Relaxed structures from a DFT study of MoOCl4 adsorbed on Si-terminated tetragonal MoSi2(112) precovered with 6.5 CH3 per nm²

They can include metastable forms and reference structures, such as a clean host or a free molecule. Learned potentials proposed many of the starting structures, and made any amorphous part.

A slab (C8Cl4H24Mo25OSi60), relaxed in rev-vdW-DF2 with the first 48 atoms held:
122
Lattice="12.8556 0 0 -3.222 9.6417 0 0 0 27.5" pbc="T T F"
Si 3.178 3.18 6
Si 9.606 3.18 6
Si -0.039 6.394 6
Si 6.389 6.394 6
Si 3.172 9.608 6
Si 9.6 9.608 6
Si 5.609 2.397 6.673
Si 12.036 2.397 6.673
Si 2.392 5.611 6.673
Si 8.82 5.611 6.673
Si -0.825 8.825 6.673
Si 5.603 8.825 6.673
Mo 1.581 1.583 7.321
Mo 8.009 1.583 7.321
Mo 4.793 4.797 7.321
Mo 11.22 4.797 7.321
Mo 1.576 8.011 7.321
Mo 8.004 8.011 7.321
Si 3.982 0.769 7.968
Si 10.41 0.769 7.968
Si 0.765 3.983 7.968
Si 7.193 3.983 7.968
Si 3.977 7.197 7.968
Si 10.404 7.197 7.968
Si 3.196 3.199 8.641
Si 9.624 3.199 8.641
Si -0.02 6.413 8.641
Si 6.407 6.413 8.641
Si 3.191 9.627 8.641
Si 9.619 9.627 8.641
Mo 5.597 2.385 9.289
Mo 12.024 2.385 9.289
Mo 2.38 5.599 9.289
Mo 8.808 5.599 9.289
Mo -0.836 8.813 9.289
Mo 5.591 8.813 9.289
Si 1.57 1.571 9.937
Si 7.997 1.571 9.937
Si 4.781 4.785 9.937
Si 11.209 4.785 9.937
Si 1.564 7.999 9.937
Si 7.992 7.999 9.937
Si 4 0.787 10.609
Si 10.428 0.787 10.609
Si 0.784 4.001 10.609
Si 7.212 4.001 10.609
Si 3.995 7.215 10.609
Si 10.423 7.215 10.609
Mo -0.041 6.416 11.247
Mo 6.404 6.409 11.193
Mo 9.587 9.621 11.195
Mo 3.221 3.182 11.298
Mo 9.623 3.174 11.286
Mo 3.191 9.629 11.285
Si 5.594 2.405 11.945
Si 2.421 5.59 11.912
Si 8.795 5.654 11.905
Si 5.618 8.774 11.946
Si 12.014 2.387 11.967
Si -0.87 8.816 11.974
Si 1.589 1.499 12.55
Si 8.059 1.535 12.619
Si 4.889 4.892 12.627
Si 1.595 7.99 12.599
Si 8.046 8.058 12.599
Si 11.222 4.798 12.766
Mo 0.804 4.032 13.087
Mo 7.243 4.038 13.107
Mo 4.003 7.198 13.142
Mo 10.457 0.743 13.224
Mo 4.01 0.768 13.188
Mo 10.407 7.243 13.16
Si 2.983 3.071 13.822
Si 9.511 3.325 13.814
Si -0.043 6.381 13.785
Si 3.148 9.427 13.95
Si 0.034 1.915 14.417
Si 6.23 2.288 14.443
Si 8.747 5.753 14.541
Si 6.193 6.053 14.54
Si 5.855 8.502 14.503
Si 9.289 9.204 14.499
Si 2.209 5.908 14.586
O -0.084 9.596 14.942
Si -1.082 8.26 15.045
H 10.208 1.123 15.202
C 9.934 2.231 15.296
Mo 4.774 0.945 15.792
Cl 3.985 3.402 15.764
H 8.993 2.186 15.869
H 10.714 2.675 15.921
C 0.187 2.408 16.262
C 5.523 8.841 16.347
H -0.07 3.467 16.403
C 9.06 5.296 16.381
C 5.896 5.731 16.406
C 8.838 8.995 16.352
H 8.349 0.215 16.492
H 1.248 2.264 16.534
H 10.124 5.024 16.485
C 1.984 5.526 16.451
H 8.428 7.991 16.519
H 1.827 4.456 16.606
Cl 2.234 8.521 16.612
H 11.301 0.084 16.652
H 8.442 4.44 16.686
H 6.169 4.705 16.682
H 4.853 5.91 16.694
H 4.749 8.148 16.69
H 1.092 6.053 16.81
C -1.138 7.783 16.855
H -0.409 1.796 16.95
H 6.522 6.419 16.994
H 6.407 8.719 16.982
H 9.699 9.126 17.015
Cl 6.631 2.036 17.054
H 2.837 5.85 17.061
H 8.861 6.123 17.076
H -1.936 7.061 17.059
H -0.171 7.338 17.126
H -1.245 8.669 17.496
Cl 3.455 1.159 17.791

A slab (C8Cl4H24Mo25OSi60), relaxed in rev-vdW-DF2 with the first 48 atoms held:
122
Lattice="12.8556 0 0 -3.222 9.6417 0 0 0 27.5" pbc="T T F"
Si 3.178 3.18 6
Si 9.606 3.18 6
Si -0.039 6.394 6
Si 6.389 6.394 6
Si 3.172 9.608 6
Si 9.6 9.608 6
Si 5.609 2.397 6.673
Si 12.036 2.397 6.673
Si 2.392 5.611 6.673
Si 8.82 5.611 6.673
Si -0.825 8.825 6.673
Si 5.603 8.825 6.673
Mo 1.581 1.583 7.321
Mo 8.009 1.583 7.321
Mo 4.793 4.797 7.321
Mo 11.22 4.797 7.321
Mo 1.576 8.011 7.321
Mo 8.004 8.011 7.321
Si 3.982 0.769 7.968
Si 10.41 0.769 7.968
Si 0.765 3.983 7.968
Si 7.193 3.983 7.968
Si 3.977 7.197 7.968
Si 10.404 7.197 7.968
Si 3.196 3.199 8.641
Si 9.624 3.199 8.641
Si -0.02 6.413 8.641
Si 6.407 6.413 8.641
Si 3.191 9.627 8.641
Si 9.619 9.627 8.641
Mo 5.597 2.385 9.289
Mo 12.024 2.385 9.289
Mo 2.38 5.599 9.289
Mo 8.808 5.599 9.289
Mo -0.836 8.813 9.289
Mo 5.591 8.813 9.289
Si 1.57 1.571 9.937
Si 7.997 1.571 9.937
Si 4.781 4.785 9.937
Si 11.209 4.785 9.937
Si 1.564 7.999 9.937
Si 7.992 7.999 9.937
Si 4 0.787 10.609
Si 10.428 0.787 10.609
Si 0.784 4.001 10.609
Si 7.212 4.001 10.609
Si 3.995 7.215 10.609
Si 10.423 7.215 10.609
Mo -0.041 6.416 11.247
Mo 6.403 6.409 11.193
Mo 9.587 9.621 11.195
Mo 3.222 3.182 11.298
Mo 9.623 3.174 11.287
Mo 3.191 9.629 11.285
Si 5.594 2.405 11.944
Si 2.421 5.59 11.912
Si 8.795 5.654 11.905
Si 5.618 8.774 11.946
Si 12.015 2.386 11.967
Si -0.87 8.816 11.974
Si 1.589 1.499 12.55
Si 8.059 1.535 12.619
Si 4.889 4.891 12.627
Si 1.595 7.99 12.599
Si 8.046 8.058 12.6
Si 11.223 4.798 12.765
Mo 0.804 4.031 13.086
Mo 7.242 4.038 13.107
Mo 4.003 7.197 13.142
Mo 10.457 0.742 13.224
Mo 4.01 0.768 13.188
Mo 10.407 7.243 13.16
Si 2.982 3.07 13.822
Si 9.511 3.324 13.813
Si -0.043 6.379 13.785
Si 3.148 9.427 13.949
Si 0.036 1.917 14.421
Si 6.228 2.288 14.443
Si 8.747 5.752 14.541
Si 6.193 6.052 14.541
Si 5.855 8.5 14.503
Si 9.29 9.205 14.498
Si 2.209 5.906 14.586
O -0.082 9.595 14.943
Si -1.081 8.26 15.045
H 10.21 1.124 15.202
C 9.934 2.231 15.296
Mo 4.775 0.943 15.793
Cl 3.982 3.4 15.765
H 8.993 2.184 15.869
H 10.714 2.676 15.921
C 0.188 2.404 16.268
C 5.524 8.838 16.348
C 8.837 8.993 16.35
H -0.068 3.464 16.412
C 9.06 5.295 16.381
C 5.897 5.729 16.407
H 8.351 0.212 16.494
H 1.249 2.259 16.54
H 10.123 5.018 16.484
C 1.983 5.526 16.451
H 8.425 7.989 16.513
H 1.825 4.456 16.605
Cl 2.237 8.519 16.61
H 11.301 0.082 16.652
H 8.439 4.442 16.687
H 6.168 4.702 16.682
H 4.854 5.909 16.695
H 4.749 8.146 16.691
H 1.091 6.053 16.808
C -1.135 7.781 16.855
H -0.408 1.791 16.954
H 6.524 6.415 16.995
H 6.408 8.715 16.982
H 9.697 9.12 17.015
Cl 6.63 2.034 17.057
H 2.836 5.849 17.062
H 8.866 6.124 17.076
H -1.924 7.048 17.056
H -0.163 7.351 17.129
H -1.257 8.664 17.497
Cl 3.456 1.154 17.791

A slab (C8Cl4H24Mo25OSi60, net moment 0.5 μB), relaxed in rev-vdW-DF2 with the first 48 atoms held:
122
Lattice="12.8556 0 0 -3.222 9.6417 0 0 0 27.5" pbc="T T F"
Si 3.178 3.18 6
Si 9.606 3.18 6
Si -0.039 6.394 6
Si 6.389 6.394 6
Si 3.172 9.608 6
Si 9.6 9.608 6
Si 5.609 2.397 6.673
Si 12.036 2.397 6.673
Si 2.392 5.611 6.673
Si 8.82 5.611 6.673
Si -0.825 8.825 6.673
Si 5.603 8.825 6.673
Mo 1.581 1.583 7.321
Mo 8.009 1.583 7.321
Mo 4.793 4.797 7.321
Mo 11.22 4.797 7.321
Mo 1.576 8.011 7.321
Mo 8.004 8.011 7.321
Si 3.982 0.769 7.968
Si 10.41 0.769 7.968
Si 0.765 3.983 7.968
Si 7.193 3.983 7.968
Si 3.977 7.197 7.968
Si 10.404 7.197 7.968
Si 3.196 3.199 8.641
Si 9.624 3.199 8.641
Si -0.02 6.413 8.641
Si 6.407 6.413 8.641
Si 3.191 9.627 8.641
Si 9.619 9.627 8.641
Mo 5.597 2.385 9.289
Mo 12.024 2.385 9.289
Mo 2.38 5.599 9.289
Mo 8.808 5.599 9.289
Mo -0.836 8.813 9.289
Mo 5.591 8.813 9.289
Si 1.57 1.571 9.937
Si 7.997 1.571 9.937
Si 4.781 4.785 9.937
Si 11.209 4.785 9.937
Si 1.564 7.999 9.937
Si 7.992 7.999 9.937
Si 4 0.787 10.609
Si 10.428 0.787 10.609
Si 0.784 4.001 10.609
Si 7.212 4.001 10.609
Si 3.995 7.215 10.609
Si 10.423 7.215 10.609
Mo 3.191 3.183 11.215
Mo 9.607 9.627 11.223
Mo 9.628 3.183 11.256
Mo -0.019 6.392 11.276
Mo 6.402 6.42 11.291
Mo 3.187 9.62 11.281
Si 5.541 8.878 11.85
Si 5.584 2.391 11.917
Si 12.041 2.354 11.931
Si 2.328 5.623 11.874
Si -0.84 8.844 11.902
Si 8.79 5.624 11.983
Si 1.631 1.611 12.545
Si 4.975 4.743 12.494
Si 7.989 1.614 12.635
Si 8.168 8.033 12.636
Si 11.253 4.763 12.673
Si 1.569 8.017 12.717
Mo -2.379 7.228 13.109
Mo 4.014 0.788 13.157
Mo 10.394 0.788 13.169
Mo 0.842 3.925 13.221
Mo 7.251 3.96 13.19
Mo 3.966 7.204 13.154
Si 9.631 3.104 13.808
Si -0.101 6.519 13.833
Si 3.161 9.552 13.929
Si 3.193 4.706 13.958
Si 6.226 8.013 13.985
Si -0.61 2.13 14.494
Si 5.584 2.373 14.519
Si -0.834 8.897 14.545
Si 9.508 9.336 14.466
Si 2.76 2.449 14.63
Si 9.511 5.376 14.578
O 3.299 6.148 14.848
Si 8.566 0.354 15.018
H 0.756 4.366 15.221
Cl 6.681 5.349 15.257
C 0.436 5.456 15.315
H 1.265 5.942 15.848
Mo 4.752 7.187 15.828
H -0.45 5.381 15.961
C 11.925 2.565 16.336
C 9.096 8.936 16.284
C 5.638 2.531 16.404
H 11.039 3.208 16.397
C -0.569 8.544 16.403
C 2.411 2.338 16.49
H 8.647 2.337 16.517
C 9.532 5.289 16.488
H 9.294 7.881 16.493
H 8.046 9.129 16.525
H 0.483 8.263 16.56
Cl 2.993 8.558 16.644
C 8.694 1.25 16.674
H 1.503 1.754 16.679
H 6.643 2.837 16.713
H 4.957 3.325 16.744
H -1.213 7.717 16.734
H -0.098 3.099 16.811
H 5.383 1.573 16.879
H 11.718 1.662 16.921
H 2.291 3.346 16.919
H 9.208 4.313 16.874
H 10.547 5.5 16.862
H 8.851 6.044 16.903
H 3.246 1.85 17.005
H -0.776 9.416 17.036
H -3.129 9.528 16.966
H 9.667 1.002 17.115
H 7.903 0.933 17.364
Cl 4.098 5.539 17.493
Cl 6.254 7.807 17.53

A slab (C8Cl4H24Mo25OSi60), relaxed in rev-vdW-DF2 with the first 48 atoms held:
122
Lattice="12.8556 0 0 -3.222 9.6417 0 0 0 27.5" pbc="T T F"
Si 3.178 3.18 6
Si 9.606 3.18 6
Si -0.039 6.394 6
Si 6.389 6.394 6
Si 3.172 9.608 6
Si 9.6 9.608 6
Si 5.609 2.397 6.673
Si 12.036 2.397 6.673
Si 2.392 5.611 6.673
Si 8.82 5.611 6.673
Si -0.825 8.825 6.673
Si 5.603 8.825 6.673
Mo 1.581 1.583 7.321
Mo 8.009 1.583 7.321
Mo 4.793 4.797 7.321
Mo 11.22 4.797 7.321
Mo 1.576 8.011 7.321
Mo 8.004 8.011 7.321
Si 3.982 0.769 7.968
Si 10.41 0.769 7.968
Si 0.765 3.983 7.968
Si 7.193 3.983 7.968
Si 3.977 7.197 7.968
Si 10.404 7.197 7.968
Si 3.196 3.199 8.641
Si 9.624 3.199 8.641
Si -0.02 6.413 8.641
Si 6.407 6.413 8.641
Si 3.191 9.627 8.641
Si 9.619 9.627 8.641
Mo 5.597 2.385 9.289
Mo 12.024 2.385 9.289
Mo 2.38 5.599 9.289
Mo 8.808 5.599 9.289
Mo -0.836 8.813 9.289
Mo 5.591 8.813 9.289
Si 1.57 1.571 9.937
Si 7.997 1.571 9.937
Si 4.781 4.785 9.937
Si 11.209 4.785 9.937
Si 1.564 7.999 9.937
Si 7.992 7.999 9.937
Si 4 0.787 10.609
Si 10.428 0.787 10.609
Si 0.784 4.001 10.609
Si 7.212 4.001 10.609
Si 3.995 7.215 10.609
Si 10.423 7.215 10.609
Mo 3.199 3.201 11.244
Mo 6.394 6.419 11.229
Mo 9.603 9.632 11.217
Mo 9.646 3.178 11.288
Mo -0.02 6.4 11.287
Mo 3.177 9.608 11.279
Si 12.036 2.349 11.94
Si 5.58 2.367 11.928
Si 2.336 5.649 11.887
Si -0.856 8.84 11.916
Si 8.757 5.619 12.016
Si 5.614 8.741 11.986
Si 1.614 1.613 12.437
Si 8.024 1.563 12.366
Si 5.03 4.799 12.481
Si -1.564 4.825 12.609
Si 8.067 8.085 12.594
Si 1.561 8.018 12.758
Mo 10.43 7.239 13.135
Mo 3.948 0.811 13.191
Mo 10.347 0.806 13.22
Mo 7.278 3.845 13.178
Mo 0.856 3.903 13.248
Mo 3.975 7.23 13.249
Si 9.754 3.267 13.81
Si -0.133 6.55 13.848
Si 6.301 0.044 13.902
Si 3.203 4.528 13.922
Si -0.596 2.08 14.545
Si 5.101 2.869 14.482
Si 5.548 8.832 14.532
Si 9.312 9.246 14.518
Si -0.943 8.91 14.582
Si 2.433 2.218 14.685
Si 8.09 1.681 14.776
Si 9.563 5.529 14.78
O 3.452 5.996 14.876
Cl 7.271 5.499 15.104
H 0.705 4.368 15.205
C 0.47 5.483 15.291
H 1.343 5.915 15.796
H -0.371 5.458 15.996
Mo 4.24 7.307 16.045
H 8.376 7.802 16.313
C 8.757 8.83 16.295
C 11.914 2.483 16.397
C 5.305 3.076 16.375
C -0.733 8.513 16.44
H 10.853 2.727 16.526
C 2.281 2.254 16.578
H 6.272 3.541 16.595
H 0.31 8.225 16.637
H 7.924 9.474 16.604
C 8.29 1.775 16.669
C 9.88 5.377 16.657
H -1.384 7.671 16.709
Cl 2.736 8.92 16.664
H -0.347 3.328 16.766
H 4.527 3.728 16.799
H 1.377 1.736 16.916
H 5.258 2.096 16.872
H 2.246 3.295 16.94
H 10.926 5.156 16.901
H 9.176 1.196 16.965
H 12.132 1.62 17.039
H 3.149 1.758 17.028
H 8.417 2.82 16.981
H 9.564 8.915 17.038
H 9.256 4.591 17.103
H 9.604 6.327 17.138
H -0.969 9.36 17.097
H 7.416 1.359 17.181
Cl 6.017 7.35 17.491
Cl 3.181 5.907 17.754

A slab (C8Cl4H24Mo25OSi60, net moment 0.6 μB), relaxed in rev-vdW-DF2 with the first 48 atoms held:
122
Lattice="12.8556 0 0 -3.222 9.6417 0 0 0 27.5" pbc="T T F"
Si 3.178 3.18 6
Si 9.606 3.18 6
Si -0.039 6.394 6
Si 6.389 6.394 6
Si 3.172 9.608 6
Si 9.6 9.608 6
Si 5.609 2.397 6.673
Si 12.036 2.397 6.673
Si 2.392 5.611 6.673
Si 8.82 5.611 6.673
Si -0.825 8.825 6.673
Si 5.603 8.825 6.673
Mo 1.581 1.583 7.321
Mo 8.009 1.583 7.321
Mo 4.793 4.797 7.321
Mo 11.22 4.797 7.321
Mo 1.576 8.011 7.321
Mo 8.004 8.011 7.321
Si 3.982 0.769 7.968
Si 10.41 0.769 7.968
Si 0.765 3.983 7.968
Si 7.193 3.983 7.968
Si 3.977 7.197 7.968
Si 10.404 7.197 7.968
Si 3.196 3.199 8.641
Si 9.624 3.199 8.641
Si -0.02 6.413 8.641
Si 6.407 6.413 8.641
Si 3.191 9.627 8.641
Si 9.619 9.627 8.641
Mo 5.597 2.385 9.289
Mo 12.024 2.385 9.289
Mo 2.38 5.599 9.289
Mo 8.808 5.599 9.289
Mo -0.836 8.813 9.289
Mo 5.591 8.813 9.289
Si 1.57 1.571 9.937
Si 7.997 1.571 9.937
Si 4.781 4.785 9.937
Si 11.209 4.785 9.937
Si 1.564 7.999 9.937
Si 7.992 7.999 9.937
Si 4 0.787 10.609
Si 10.428 0.787 10.609
Si 0.784 4.001 10.609
Si 7.212 4.001 10.609
Si 3.995 7.215 10.609
Si 10.423 7.215 10.609
Mo 3.192 3.179 11.194
Mo -0.016 6.394 11.246
Mo 9.589 9.621 11.229
Mo 9.597 3.198 11.262
Mo 6.406 6.41 11.302
Mo 3.198 9.618 11.254
Si 5.547 2.434 11.938
Si 12.026 2.354 11.91
Si 8.818 5.635 11.886
Si -0.833 8.826 11.892
Si 2.394 5.545 11.979
Si 5.61 8.831 12.015
Si 1.575 1.593 12.471
Si 4.828 4.798 12.512
Si 8.007 1.601 12.657
Si 11.249 4.796 12.734
Si 1.561 8 12.658
Si 8.099 8.105 12.738
Mo 3.963 0.819 13.117
Mo -2.38 7.212 13.104
Mo 10.463 0.875 13.216
Mo 0.795 3.957 13.168
Mo 4.018 7.151 13.21
Mo 7.204 4.024 13.281
Si 3.079 9.522 13.745
Si 9.6 3.214 13.781
Si -0.054 6.483 13.8
Si 6.521 6.515 13.85
Si 9.472 9.425 14.365
Si 2.514 2.463 14.502
Si 9.218 5.543 14.514
Si -0.909 8.977 14.515
Si 5.737 2.03 14.553
Si -0.866 2.624 14.55
O 3.228 6.071 14.924
Si 1.719 5.33 15.031
Si 4.989 8.772 14.973
H 10.263 0.729 15.248
Cl 6.329 4.502 15.644
C 9.257 0.49 15.711
H 8.69 1.421 15.831
Mo 4.992 6.502 15.906
H 8.093 8.393 16.178
C 9.038 8.95 16.162
C 2.516 2.364 16.389
C 11.705 2.774 16.435
C 9.293 5.446 16.406
C -0.558 8.635 16.368
C 5.758 1.833 16.451
H 0.53 8.659 16.536
H 9.806 8.293 16.585
H 9.58 0.1 16.692
H 5.352 0.834 16.663
H 3.104 1.511 16.74
H -1.159 3.841 16.694
H 10.314 5.725 16.714
H -0.932 7.642 16.652
H 12.149 0.176 16.83
H 1.503 2.309 16.805
H 10.752 2.336 16.76
H 2.992 3.278 16.786
H 9.06 4.44 16.783
C 1.093 5.499 16.798
H -0.002 5.601 16.757
Cl 3.617 8.395 16.795
H 6.778 1.889 16.861
H 8.591 6.157 16.866
H -0.349 2.303 17.02
H 5.152 2.587 16.966
H -1.033 9.376 17.024
H 1.516 6.399 17.265
H 1.341 4.644 17.437
Cl 6.524 7.249 17.559
Cl 4.129 5.204 17.753

A slab (C8Cl4H24Mo25OSi60, net moment 0.7 μB), relaxed in rev-vdW-DF2 with the first 48 atoms held:
122
Lattice="12.8556 0 0 -3.222 9.6417 0 0 0 27.5" pbc="T T F"
Si 3.178 3.18 6
Si 9.606 3.18 6
Si -0.039 6.394 6
Si 6.389 6.394 6
Si 3.172 9.608 6
Si 9.6 9.608 6
Si 5.609 2.397 6.673
Si 12.036 2.397 6.673
Si 2.392 5.611 6.673
Si 8.82 5.611 6.673
Si -0.825 8.825 6.673
Si 5.603 8.825 6.673
Mo 1.581 1.583 7.321
Mo 8.009 1.583 7.321
Mo 4.793 4.797 7.321
Mo 11.22 4.797 7.321
Mo 1.576 8.011 7.321
Mo 8.004 8.011 7.321
Si 3.982 0.769 7.968
Si 10.41 0.769 7.968
Si 0.765 3.983 7.968
Si 7.193 3.983 7.968
Si 3.977 7.197 7.968
Si 10.404 7.197 7.968
Si 3.196 3.199 8.641
Si 9.624 3.199 8.641
Si -0.02 6.413 8.641
Si 6.407 6.413 8.641
Si 3.191 9.627 8.641
Si 9.619 9.627 8.641
Mo 5.597 2.385 9.289
Mo 12.024 2.385 9.289
Mo 2.38 5.599 9.289
Mo 8.808 5.599 9.289
Mo -0.836 8.813 9.289
Mo 5.591 8.813 9.289
Si 1.57 1.571 9.937
Si 7.997 1.571 9.937
Si 4.781 4.785 9.937
Si 11.209 4.785 9.937
Si 1.564 7.999 9.937
Si 7.992 7.999 9.937
Si 4 0.787 10.609
Si 10.428 0.787 10.609
Si 0.784 4.001 10.609
Si 7.212 4.001 10.609
Si 3.995 7.215 10.609
Si 10.423 7.215 10.609
Mo 3.188 9.635 11.243
Mo 9.605 9.621 11.201
Mo 3.201 3.205 11.253
Mo 9.627 3.198 11.267
Mo -0.025 6.406 11.258
Mo 6.426 6.415 11.296
Si 5.62 2.406 11.878
Si 12.034 2.365 11.912
Si 2.402 5.607 11.879
Si 5.614 8.842 11.89
Si -0.859 8.858 11.88
Si 8.815 5.61 12.017
Si -1.561 4.76 12.532
Si 7.999 1.581 12.749
Si 4.753 4.79 12.749
Si 1.556 8.021 12.735
Si 8.083 8.076 12.69
Si 1.553 1.531 12.771
Mo 3.995 0.798 13.111
Mo 0.814 3.995 13.121
Mo -2.347 7.237 13.128
Mo 3.974 7.238 13.101
Mo 10.423 0.815 13.16
Mo 7.183 3.96 13.163
Si 3.156 3.152 13.825
Si -0.003 6.369 13.825
Si 6.244 6.504 13.804
Si 3.126 9.607 13.813
Si 9.596 3.17 13.886
Si -0.426 2.043 14.456
Si 5.598 2.388 14.495
Si 2.404 5.72 14.508
Si -0.76 8.885 14.483
Si 5.453 9.019 14.536
Si 9.364 9.197 14.469
Si 10.394 5.361 14.742
H 7.427 4.444 15.131
C 7.052 5.532 15.218
H 7.938 6.075 15.579
H 6.312 5.47 16.032
C -0.172 2.372 16.319
C 8.925 8.871 16.302
C 5.564 2.362 16.384
C 2.463 5.657 16.406
H 8.684 7.806 16.441
C -0.466 8.857 16.366
C 5.367 8.864 16.426
H -0.035 3.448 16.487
H 0.609 8.677 16.533
H 0.757 1.869 16.635
C 10.798 5.298 16.581
H 8.068 9.469 16.635
H 4.714 1.766 16.747
H 3.473 5.36 16.731
H 4.363 8.539 16.738
H 2.524 0.205 16.791
H 6.493 1.904 16.755
H 5.503 3.371 16.82
H 1.735 4.95 16.83
H -1.158 5.89 16.804
H 2.264 6.662 16.812
H 6.096 8.123 16.791
H 8.823 0.181 16.909
H 11.858 2.007 16.946
H -1.048 8.097 16.903
H 10.925 4.283 16.962
H 9.769 9.103 16.967
H 9.953 5.751 17.129
O 9.07 2.62 17.151
Mo 8.89 2.732 18.822
Cl 7.528 4.66 18.875
Cl 10.179 0.887 19.455
Cl 7.044 1.54 19.527
Cl 10.539 4.036 19.78

A slab (C8H24Mo24Si60), relaxed in rev-vdW-DF2 with the first 48 atoms held:
116
Lattice="12.8556 0 0 -3.222 9.6417 0 0 0 27.5" pbc="T T F"
Si 3.178 3.18 6
Si 9.606 3.18 6
Si -0.039 6.394 6
Si 6.389 6.394 6
Si 3.172 9.608 6
Si 9.6 9.608 6
Si 5.609 2.397 6.673
Si 12.036 2.397 6.673
Si 2.392 5.611 6.673
Si 8.82 5.611 6.673
Si -0.825 8.825 6.673
Si 5.603 8.825 6.673
Mo 1.581 1.583 7.321
Mo 8.009 1.583 7.321
Mo 4.793 4.797 7.321
Mo 11.22 4.797 7.321
Mo 1.576 8.011 7.321
Mo 8.004 8.011 7.321
Si 3.982 0.769 7.968
Si 10.41 0.769 7.968
Si 0.765 3.983 7.968
Si 7.193 3.983 7.968
Si 3.977 7.197 7.968
Si 10.404 7.197 7.968
Si 3.196 3.199 8.641
Si 9.624 3.199 8.641
Si -0.02 6.413 8.641
Si 6.407 6.413 8.641
Si 3.191 9.627 8.641
Si 9.619 9.627 8.641
Mo 5.597 2.385 9.289
Mo 12.024 2.385 9.289
Mo 2.38 5.599 9.289
Mo 8.808 5.599 9.289
Mo -0.836 8.813 9.289
Mo 5.591 8.813 9.289
Si 1.57 1.571 9.937
Si 7.997 1.571 9.937
Si 4.781 4.785 9.937
Si 11.209 4.785 9.937
Si 1.564 7.999 9.937
Si 7.992 7.999 9.937
Si 4 0.787 10.609
Si 10.428 0.787 10.609
Si 0.784 4.001 10.609
Si 7.212 4.001 10.609
Si 3.995 7.215 10.609
Si 10.423 7.215 10.609
Mo 6.401 6.408 11.211
Mo 3.197 9.627 11.248
Mo 9.602 9.625 11.21
Mo 3.197 3.185 11.253
Mo 9.629 3.182 11.28
Mo -0.028 6.419 11.252
Si 5.613 2.416 11.847
Si 12.018 2.387 11.942
Si 2.407 5.605 11.876
Si 8.791 5.642 11.892
Si -0.86 8.842 11.889
Si 5.617 8.791 11.929
Si 1.658 1.554 12.649
Si 8.052 8.066 12.596
Si 8.022 1.544 12.692
Si 4.831 4.85 12.72
Si 1.566 8.002 12.74
Si 11.229 4.8 12.784
Mo 4.031 0.791 13.145
Mo 0.82 4.013 13.094
Mo 7.223 4.036 13.139
Mo 3.99 7.213 13.134
Mo 10.419 7.248 13.133
Mo 10.466 0.747 13.241
Si 3.212 3.216 13.823
Si 9.512 3.312 13.807
Si -0.039 6.366 13.819
Si 3.203 9.528 13.834
Si 5.764 2.308 14.285
Si -0.016 1.911 14.393
Si 2.383 5.684 14.501
Si 8.799 5.733 14.515
Si 6.205 6.103 14.486
Si 5.829 8.531 14.494
Si -0.724 8.789 14.48
Si 9.353 9.173 14.48
H 10.232 1.133 15.249
C 9.914 2.229 15.319
H 8.947 2.172 15.844
H 10.657 2.708 15.967
H 5.109 4.583 16.139
C 0.235 2.436 16.229
C 5.718 5.494 16.244
H 8.201 8.008 16.333
C 5.39 8.874 16.339
C 8.898 8.858 16.316
H 1.328 2.431 16.382
H -0.11 3.469 16.383
C 9.186 5.39 16.372
C 2.255 5.7 16.411
C -0.479 8.81 16.376
H 8.279 0.273 16.462
H 10.28 5.269 16.453
H 4.548 8.228 16.622
H 0.605 8.757 16.563
H 8.699 4.473 16.735
H 1.254 5.379 16.732
H 2.374 0.111 16.809
H 11.608 0.07 16.781
H 6.614 5.227 16.82
H 5.149 6.238 16.814
H 2.434 6.723 16.779
H 3.001 5.035 16.869
H -0.971 7.961 16.875
H 9.772 8.597 16.927
H -0.225 1.78 16.98
H 8.897 6.222 17.028
H 6.227 8.694 17.029
